First-principles data

| Crystal | Symmetry | System | Method | Magnetic moment [μB/atom] |
|---|---|---|---|---|
| Ni2ZnO4 | Imma | with the lattice vectors of ZnV2O4 | PBE | 0.00 |